r²SCAN gives La₃Ni₂In₃ (P-62m, hexagonal) a width of hyperbolic range of 0.00 eV and a mean interband ε2 from 800 to 2500 nm of 40.
r²SCAN gives Zr₂NbAu (P4/mmm, tetragonal) a width of hyperbolic range of 0.00 eV and a mean interband ε2 from 800 to 2500 nm of 45.
r²SCAN predicts that Ca6Mg5Al (Immm) has a width of hyperbolic range of 0.00 eV and a mean interband ε2 from 800 to 2500 nm of 13.
r²SCAN gives Zr₆RhSn₂ (P-62m, hexagonal) a width of hyperbolic range of 0.00 eV and a mean interband ε2 from 800 to 2500 nm of 29.
r²SCAN predicts that GdNi₃ (R-3m, rhombohedral) has a width of hyperbolic range of 0.00 eV and a mean interband ε2 from 800 to 2500 nm of 50.
r²SCAN gives CaScZr₂N₄ (Imma, orthorhombic) a width of hyperbolic range of 0.00 eV and a mean interband ε2 from 800 to 2500 nm of 0.97.
r²SCAN predicts that Y₂PtGa₁₀ (I4/mmm, tetragonal) has a width of hyperbolic range of 0.00 eV and a mean interband ε2 from 800 to 2500 nm of 45.
r²SCAN gives BaLa₂Mg₂In₂ (R-3m, rhombohedral) a width of hyperbolic range of 0.00 eV and a mean interband ε2 from 800 to 2500 nm of 31.
r²SCAN gives Sr₂ZrPt₄Sn₃ (P-4m2, tetragonal) a width of hyperbolic range of 0.00 eV and a mean interband ε2 from 800 to 2500 nm of 31.
r²SCAN predicts that Sr₂PdCuAs₄ (Amm2, orthorhombic) has a width of hyperbolic range of 0.83 eV and a mean interband ε2 from 800 to 2500 nm of 20.
r²SCAN predicts that Ca4RuAg (C2/c) has a width of hyperbolic range of 0.00 eV and a mean interband ε2 from 800 to 2500 nm of 33.
r²SCAN predicts that Ba2Pd3AgGa4 (P-4m2) has a width of hyperbolic range of 0.00 eV and a mean interband ε2 from 800 to 2500 nm of 42.